Compound	Symmetry	System	Method	Result
Pb3Sn	Pm-3m	(111) surface	r2SCAN+rVV10	work function 4.04 eV
rhombohedral Al₂SeS	R3m, #160	-	rev-vdW-DF2	net magnetization 0.00 μB/atom